Formula; Symmetry; Case; Method; Remark; Result
Zr4SnSe5Te5; P3m1; Sb substituting for Te (site 5 of 5), 1 in 15; rVV10; -; electronic DOS in a window of about ±0.4 eV centered on the Fermi energy 0.381 states/eV per atom
Cd2ZnSe3; #44; -; DFT (r2SCAN); -; "cell parameter a 4.203 Å; unit-cell parameter b 12.67 Å; c-axis length 6.004 Å"
GaAl3N2P2; Cm; S substituting for N (next to 3 Al and 1 Ga), 1 in 8; hybrid DFT (HSE06); -; calculated energy of the lowest unoccupied state relative to the highest occupied state 0.000 eV
(11-20) Nb3VN4 surface; #156; film thickness 7.8 Å; HSE12+SOC; -; calculated band-gap energy 0.00 eV
Mg4Pt2Ag; R-3m; Cd substituting for Ag, 1 in 4; DFT (r2SCAN); -; "cell parameter a 4.525 Å; c-axis length 21.44 Å; mean dopant–neighbour distance over the 14 closest atoms 2.964 Å; relative variation of the volume per atom 0.592 %"
γ2-Mn5Al8; #160; substitutional cobalt impurity at the manganese site (Co_Mn) (next to 6 Al and 6 Mn), 1 in every 10 substituted; hybrid DFT (HSE06); doubtful; energy of substitution -0.87 eV
CsPbInCl6; P312; Sn substituting for Pb, 1 in 6; vdW-DF3-opt2; -; "calculated widest band gap in the vicinity of the Fermi level 2.665 eV; calculated energy of the lowest unoccupied state relative to the highest occupied state 2.665 eV"
IrZnGa; P-62m; (10-10) surface, 14.4 Å film; DFT (PBEsol); -; electronic DOS in a window of about ±0.2 eV centered on the Fermi energy 0.410 states/eV per atom
(100) NbFeNi2 surface; #139; film thickness 3.6 Å; HSEsol; doubtful: it includes the strain energy of another functional's geometry; surface energy per unit area 2.55 J/m2
Sn5SiGe4; #8; -; DFT (PBEsol); -; formation energy from the elements 0.07 eV/atom
(010) MgZn4Se4Te surface; #8; film thickness 6.1 Å; DFT (r2SCAN); -; ionisation energy 5.86 eV
YAuCuIn; F-43m; -; DFT (PBEsol); -; "single-crystal elastic constant C44 39.08 GPa; Poisson's ratio νH in the Hill approximation 0.370; aggregate compressional wave velocity VP 3.743 km s⁻¹; polycrystalline shear wave velocity 1.699 km s⁻¹; Debye temperature from elastic constants 213.5 K"
(010) SnGe3Se3Te surface; #8; film thickness 10.1 Å; rSCAN; -; calculated direct gap Eg,dir 1.146 eV
NbMoS3Se; #8; substitutional phosphorus impurity at the selenium site (P_Se) (next to 3 Mo), 1 in every 6 substituted; r2SCAN+D3(BJ); -; energy of substitution 1.42 eV
CsNaCd2Sb2; #164; -; DFT (PBEsol); -; mean atomic volume 31.5 Å^3/atom
Ta2Sn; #139; -; DFT (r2SCAN); -; electronic DOS in a window of about ±0.4 eV centered on the Fermi energy 0.431 states/eV per atom
La4YGa5; P4/mmm; (110) surface, 10.3 Å film; TASK; -; electronic DOS in a window of about ±0.2 eV centered on the Fermi energy 0.562 states/eV per atom
Nb13Pd3; #38; substitutional hafnium impurity at the niobium site (Hf_Nb) (site 5 of 7), 1 in every 26 substituted; TM; doubtful: it includes the strain energy of another functional's geometry; energy of substitution -0.07 eV
Ag4Mn3Te8; #166; -; PBEsol+DMFT; -; "maximum long-time d-shell magnetic moment in the paramagnetic phase 3.751 μ_B; maximum equal-time d-shell moment 3.884 μ_B"
TiTaPt2Al4; #25; neutral platinum vacancy defect (Vac_Pt) (next to 6 Al, 2 Pt, 2 Ta and 2 Ti), 32-site supercell; vdW-DF; -; electronic DOS in a window of about ±0.4 eV centered on the Fermi energy 0.671 states/eV per atom
In5AlAs3Sb3; Pm; neutral H interstitial, 24-atom cell, from the pure elements; r2SCAN+D3(BJ)-ATM; -; E_form 1.24 eV
MoPd7; I4/mmm; (100) surface, 9.7 Å film; hybrid DFT (HSE06); -; work function Φ 4.80 eV
Sc2HfPd9; P4/mmm; -; MS1; -; electronic DOS in a window of about ±0.4 eV centered on the Fermi energy 0.584 states/eV per atom
Sc4S3; Cmmm; -; DFT (r2SCAN); -; "cell parameter a 7.229 Å; unit-cell parameter b 10.20 Å; c-axis length 3.637 Å"
(001) VMo2 surface; #139; film thickness 13.8 Å; DFT (PBEsol); -; electronic DOS in a window of about ±0.2 eV centered on the Fermi energy 1.103 states/eV per atom
Mg2Pd3Si; #166; neutral silicon vacancy defect (Vac_Si), 24 atoms per supercell, pure elements as reference; DFT (r2SCAN); -; E_form 2.43 eV
InGaPAs; Pmm2; (100) surface, 10.1 Å film; DFT (PBEsol); -; surface energy per unit area 0.64 J/m2
CuHg2AlSe4; #82; -; DFT (r2SCAN); -; bulk modulus 59 GPa
RaBiO2I; C2/c; S substituting for O, 1 in 12; hybrid DFT (HSE06); -; energy of substitution 2.32 eV
KAg2PSe4; #121; -; DFT (PBEsol); -; mean atomic volume 25.2 Å^3/atom
(100) La2Sc2Ge2N surface; #139; film thickness 10.9 Å; DFT (r2SCAN); -; surface energy per unit area 1.37 J/m2
(010) Ti3C2O surface; #12; film thickness 13.6 Å; DFT (r2SCAN); -; work function Φ 3.04 eV